We ran r2SCAN on r2SCAN+rVV10 geometries on a surface Al atom (bonded to 7 Al, and to 2 O of the adsorbate; 0.2 Å above the adsorbate-free surface's top heavy atom) beside reacted RuO4 (split into O3Ru (on Al) and O (on Al)) on adsorbate-free Al(111) (coverage 0.91 per nm²) (remark: other products may be lower) and found that its Bader charge of Al (ground state) is 1.37 e and its Bader charge of Al (with the core hole, counting its charge) is 0.41 e.
When a Pt atom (in C9H15Pt; bonded to 8 C) of the adsorbed product of the step Pt(MeCp)Me3 → C9H15Pt* + H* (Pt(MeCp)Me3 dissociates at a C-H bond of the ring's methyl) on p(2×2)-O/Pt(111) (0.25 ML, fcc hollow) (coverage 0.94 per nm²) is calculated with r2SCAN ΔSCF on r2SCAN+rVV10 geometries (remark: its lab check passed, but had no case like this; the program warned about the relaxation's electronic state; the product may have lower forms; less sure for a transition metal in a compound), the core-level Pt 4f7/2 binding energy (from the Fermi level, calibrated to one measured line) is 73.08 eV, the core-level Pt 4f7/2 binding-energy shift (relative to the substrate's own line) is 2.02 eV, the initial-state part of the Pt 4f7/2 shift (relative to the substrate's own line) is 0.72 eV and the final-state (screening) part of the Pt 4f7/2 shift (relative to the substrate's own line) is 1.30 eV.
We ran PBEsol on HSE06 geometries on B on C's site next to B on C's site in 3C-SiC (F-43m) (3C polytype, charge +1, spin 1/2, about Cs symmetry) (remark: probably depends on the cell's size) and found that its net spin on all the B atoms is 0.17 electrons, its net spin on all the C atoms is 0.67 electrons and its net spin on all the Si atoms is 0.16 electrons.
When GaSb (F-43m) with S on 1.56% of the Sb sites (2.7×10²⁰ cm⁻³) (periodic array of neutral dopants, at the undoped r2SCAN+rVV10 lattice) is calculated with r2SCAN (remark: the same calculation in HSE06 missed its lab check), the change from spin-orbit coupling in the optical effective mass (undoped host with as many electrons in rigid bands) is 1 %.
When Be on Ga's site next to Sn on Ga's site in zinc-blende GaAs (F-43m) (charge 0, Cs symmetry, local vibrational mode: the highest of 3) is calculated with RPBE at r2SCAN's lattice, the harmonic wavenumber (64-site cell, one k-point) is 519 cm-1.
We ran r2SCAN on an O vacancy with added S near the interface of amorphous Al2O3 on amorphous In3GaZn2O8 (0.4 Å into the amorphous Al2O3 from interface 1) (remark: one site in one model; one charge is only metastable; the glass itself may hold the carrier; the passivant doesn't stay bonded at the defect; includes a wider rearrangement of the stack; its depth differs with its charge; the same calculation in HSE06 missed its lab check) and found that its transition level above valence band of amorphous In3GaZn2O8 (+5/+4) is 0.05 eV.
We ran optB86b-vdW on r2SCAN geometries on vacancy-mediated Pd diffusion in Zr (zirconium) (#194) (on Zr's site, paired with a vacancy of Zr) (remark: the same calculation in r2SCAN missed its lab check on differences between solutes) and found that its activation energy of diffusion with equilibrium vacancies is 2.88 eV and its activation energy of diffusion at a fixed vacancy concentration is 0.71 eV.
We ran r2SCAN with semicore states on an O atom (bonded to 3 In and 1 Zn at 2.08 to 2.19 Å) in a-InGaZnO (In:Ga:Zn = 1:2:1) (defect-free, quenched sample 7) (remark: such values missed their lab check; a learned potential made the glass) and found that its quadrupole coupling C_Q of ¹⁷O is 4.48 MHz.
When an F atom (bonded to Ti of the surface) of reacted ClF3 (split into ClF2 (on O) and F (on Ti)) on TiO2(101) (anatase, clean surface) (coverage 0.86 per nm²) is calculated with r2SCAN+rVV10 (remark: other products may be lower), the bond length F-Ti (to the surface) is 1.83 Å and the height above the adsorbate-free surface's top heavy atom is 1.1 Å.
We ran detailed balance with unit sticking on RPBE//rev-vdW-DF2 on AlH2Br adsorbate on D0₂₃-type ZrAl3(110), Al termination (remark: the same calculation in rev-vdW-DF2 missed its lab check on binding energies) and found that its log10 of the desorption rate constant in s⁻¹ (200 °C) is -0.4, its log10 of the desorption rate constant in s⁻¹ (300 °C) is 2.7 and its log10 of the desorption rate constant in s⁻¹ (400 °C) is 4.8.
We ran ωB97M-V/SMD//B3LYP-D4 on the wet-etch step in which H3PO4 in water breaks the Al-As bond of the AlAs cluster model Al(OH)2(H2O)-AsH2 (3 further explicit waters, etchant at 1 mol/L, a path on which the metal first binds the new group) (remark: this method missed its lab check; includes the metal's uptake of water; the metal may hold too few waters) and found that its Gibbs energy of the third intermediate relative to the separated reactants (with the bond whole and a new group other than water on the metal, 25 °C) is -68.1 kJ/mol and its Gibbs energy of the product complex relative to the separated reactants (25 °C) is -114.7 kJ/mol.
We ran TASK on r2SCAN+rVV10 geometries on a shorted capacitor of polar (Pca21) Hf0.5Zr0.5O2 (111) between Pt(111) electrodes (6 cation planes thick, ordered alloy, fcc Pt strained to fit the film, abrupt single-domain model, polarization counted from cubic fluorite, with 1/2 O removed and 1/2 N added for each outermost cation at its top interface) (remark: not checked against measurements; an electrode reconstructed) and found that its difference between the polarities in the two interfaces' mean electron barrier (polarized up minus down) is 0.11 eV.
We ran G0W0 from r2SCAN + r2SCAN relaxation energies on Ag on Hf's site in HfZrO4 (P-1) (an ordered alloy) (remark: less sure for a partly filled d or f shell; the host's gap may be too narrow; not converged with the cell's size; not checked against measurements) and found that its transition level above valence band (-1/-2) is 2.11 eV and its transition level above valence band (-2/-3) is 2.93 eV.
We ran DD-RSH-CAM on Na substituting for Ga (Na_Ga) in ordered Ga0.25Al0.75P (#215) (an ordered alloy) and found that its distance from the Na atom to its nearest neighbour, P (charge +1) is 2.69 Å, its displacement of the Na atom from the lattice site (charge +1) is 0.11 Å, its distance from the Na atom to its nearest neighbour, P (charge 0) is 2.61 Å, its displacement of the Na atom from the lattice site (charge 0) is 0.22 Å, its distance from the Na atom to its nearest neighbour, P (charge -1) is 2.60 Å and its displacement of the Na atom from the lattice site (charge -1) is 0.21 Å.
We ran PBEsol on rutile TiO2 with 3 B for Ti and 1 interstitial B in 16 formula units (lowest arrangement found, stress-free, space group P1) (remark: not checked against measurements; the rutile cell can't hold a distortion that may lower it) and found that its lowest zone-center optical phonon (49-atom cell, no LO-TO splitting) is 57 cm-1 and its highest zone-center optical phonon (49-atom cell, no LO-TO splitting) is 1258 cm-1.
When the reaction O-SiH2I* + H2O → O-SiH2(OH)* + HI (co-reactant's ligand exchange; following O-H* + SiH2I2 → O-SiH2I* + HI; the grafted Si is bonded to one O of the surface) on amorphous InGaZnO4 surface bearing 6.9 OH groups per nm² (1.16 nm² cell) is calculated with transition-state theory on RPBE//r2SCAN+rVV10 (remark: r2SCAN+rVV10 missed its lab check on barriers; a higher saddle may lie on the way; a lower path may exist; one patch of a glass that a learned potential made; this method's largest rise lies between other states), the log10 of the rate constant of crossing the barrier in s⁻¹ (from an intermediate, 100 °C) is 6.0, the log10 of the rate constant of crossing the barrier in s⁻¹ (from an intermediate, 200 °C) is 7.5 and the log10 of the rate constant of crossing the barrier in s⁻¹ (from an intermediate, 300 °C) is 8.6.
When Ir interstitial in a-SiOCN with 11% H (mean over cells' lowest sites) is calculated with r2SCAN (remark: not checked against measurements; the glass is a bond-switching model), the transition level above valence band (+1/0) is 1.29 eV and the transition level above valence band (0/-1) is 2.56 eV.
When CH3CNHCH3(ads) → CH3CNHCH2(ads) + H(ads) on CoSi2(110) with mixed Co/Si termination is calculated with harmonic transition-state theory on RPBE//rev-vdW-DF2, the log10 of the forward rate constant in s⁻¹ (200 °C) is 3.3, the log10 of the forward rate constant in s⁻¹ (300 °C) is 4.9, the log10 of the forward rate constant in s⁻¹ (400 °C) is 6.1 and the log10 of the backward rate constant in s⁻¹ (300 °C, per site at unit coverages) is 5.9.
We ran PBEsol on B substituting for Si at the metastable form of the coincidence interface of C54 TiSi2(001) with N-terminated TiN(111) (one solute atom per 1.38 nm², matched at 7:19 surface cells, rotated by 4.2°, TiN strained by -3.1% and -3.6%, with a the shortest axis and c the longest) (remark: the same calculation in r2SCAN missed its lab check; an idealized interface, with no sites tried inside the TiN; the clean interface may be only metastable; the fracture surfaces are metastable; may depend strongly on the coverage; the conductor would break within itself first) and found that its Rice-Wang change in the work of separation per solute atom (negative if embrittling) (solute on the TiSi2 fracture surface) is -0.96 eV.
When an ordered monolayer of the thiol C12H10S (R-SH → RS* + ½ H2, R = biphenyl-4-yl) on bare Ni(111) substrate is calculated with optB88-vdW on rev-vdW-DF2 geometries (remark: not checked against measurements; a small difference, which magnifies errors), the reaction energy per added molecule (on going from 3.21 to 3.85 per nm², negative if favourable) is -2.2 eV and the reaction energy per added molecule (on going from 3.85 to 4.81 per nm², negative if favourable) is -2.2 eV.
We ran r2SCAN+rVV10 on a C atom (bonded to H and 3 F) of intact adsorbed CHF3 on clean c-TaN(100) with a distorted structure (coverage 0.65 per nm²) (remark: the thin slab distorts; the surface is metastable, as it has a lower form) and found that its bond length C-H is 1.09 Å, its shortest bond length C-F is 1.32 Å, its longest bond length C-F is 1.38 Å and its height above the adsorbate-free surface's top heavy atom is 2.7 Å.
We ran PBEsol ΔSCF on r2SCAN+rVV10 geometries on an N atom (bonded to 2 H and C, and to Cu of the surface) of intact adsorbed aniline on clean Cu2O(111) (coverage 0.81 per nm²) (remark: its lab check passed, but had no case like this; another termination may be more stable; the surface is metastable, as it has a lower form; includes a rearrangement of the slab) and found that its core-level N 1s binding energy (from the vacuum level of the adsorbate-free surface, calibrated to one measured line) is 406.13 eV.
When TS2, oxidation of Si-Ge by the HO2⁻ ion in water, cluster Si(OH)F2-GeH3 (model of SiGe) (3 further explicit waters, etchant at 1 mol/L, multistep oxidation; at this point: Ge-O forms, Si-Ge breaks, O-O breaks and H transfer) is calculated with ωB97M-V/SMD//B3LYP-D4, the Si-Ge Wiberg bond order (bond to the leaving group) is 0.60, the intrinsic atomic orbital charge on the central Si is 1.75 e and the intrinsic atomic orbital charge on the leaving Ge is 0.08 e.
When iodine trapped by the rhodium vacancy in RhSi (rhodium silicide) (#62) (I next to 5 Rh and 5 Si, one Si atom moved from its own site to a site of Rh) is calculated with r2SCAN (remark: not checked against measurements; the lowest interstitial has a host atom off its site, which may take a high barrier to reach; the small cell strains the interstitial, raising its energy), the binding energy of interstitial I to the vacancy (positive if they attract, without zero-point energy) is 2.72 eV and the binding energy of interstitial I to the vacancy (positive if they attract, with zero-point energy) is 2.72 eV.